Q: What does PBE against the same mixture give for HfZr5Ir3 in Fmmm (compare: mixture)?
A: The energy in PBE above the mixture of its competing phases is 23 meV per atom.

Q: What does PBE against the same mixture give for Sn3Ge2O10 in P21/c (compare: mixture)?
A: The energy in PBE above the mixture of its competing phases is 54 meV per atom.

Task: estimate the PBE against the same mixture result for Cu2MnO4 in Imma (compare: mixture).
Answer: energy in PBE above the mixture of its competing phases 26 meV per atom

Task: estimate the PBE against the same mixture result for Li2PtS2 in Immm (compare: mixture).
Answer: energy in PBE above the mixture of its competing phases 96 meV per atom

Task: estimate the PBE against the same mixture result for BaPd4Ge4 in I422 (compare: mixture).
Answer: energy in PBE above the mixture of its competing phases 33 meV per atom

Q: What does PBE against the same mixture give for NaCaSbO4 in P2/m (compare: mixture)?
A: The energy in PBE above the mixture of its competing phases is 1 meV per atom.

Task: estimate the PBE against the same mixture result for Ti2GaC MAX phase in P63/mmc (compare: mixture).
Answer: energy in PBE above the mixture of its competing phases -40 meV per atom

Q: What does PBE against the same mixture give for Na3Li4Cu2Cl11 in P-1 (compare: mixture)?
A: The energy in PBE above the mixture of its competing phases is 32 meV per atom.

Q: What does PBE against the same mixture give for BiGaO3 in Cm (compare: mixture)?
A: The energy in PBE above the mixture of its competing phases is 26 meV per atom.

Task: estimate the PBE against the same mixture result for KNi2Se2 in I4/mmm (compare: mixture).
Answer: energy in PBE above the mixture of its competing phases 57 meV per atom

Q: What does PBE against the same mixture give for AgSbCl in P-3m1 (compare: mixture)?
A: The energy in PBE above the mixture of its competing phases is 88 meV per atom.

Q: What does PBE against the same mixture give for Mg5Ir2Pt in I41/amd (compare: mixture)?
A: The energy in PBE above the mixture of its competing phases is 38 meV per atom.